Computed values

Crystal  Symmetry  Method  Remark  Result
Mg5 Sr2 Zn12  R-3m  DFT-r2SCAN  metallic, and in good metals electrons carry most of the heat  bulk over shear modulus 1.53; longitudinal sound speed 4.32 km/s; transverse sound speed 2.55 km/s; mean sound speed 2.83 km/s; Debye temperature 317 K; minimum lattice thermal conductivity 0.74 W/(m K)
As2 Ca1 O6 Rb3  P-3m1  DFT-r2SCAN  -  net moment 0.08 μB/atom
beryllium polyphosphate  P2_1/c  DFT-r2SCAN  -  hole mass (at 24° from [101]) 6.9 m_e; hole mass (along b) 29 m_e; hole mass (along [10−1]) 33 m_e
C14H9BrOS  P2_1  r2SCAN+rVV10  -  electrons per atom (filled shells, C 2p) 2.8; band centre from the valence band top (filled shells, C 2p) -5.12 eV; electrons per atom (filled shells, H 1s) 0.7; band centre from the valence band top (filled shells, H 1s) -6.10 eV; electrons per atom (filled shells, O 2p) 4.4; band centre from the valence band top (filled shells, O 2p) -4.98 eV
ordered Hf0.5Ti1.5As  I4mm  DFT-r2SCAN  -  field gradient Vzz (Hf) -18.0 ×10²¹ V/m²; field gradient's asymmetry (Hf) 0.00; quadrupole coupling size (Hf) 1469 MHz; highest NQR line (Hf) 315 MHz
MgPd6As  P4/mmm  DFT-r2SCAN  -  volume 15.1 Å³/atom
Cs2 F5 Rb1 Sr1  Immm  r2SCAN shifted to the HSE06 gap  -  onset of direct absorption at 1 per μm 7.26 eV; calculated onset above band gap 0.12 eV; onset of direct absorption at 10 per μm 8.57 eV; direct absorption at 589 nm 0.00 per μm; efficiency of an ideal solar cell 0.5 μm thick by direct absorption 0.0 %
TiVO4  C2/m  r2SCAN+U  -  mean spins with what they induce (V) 1 μB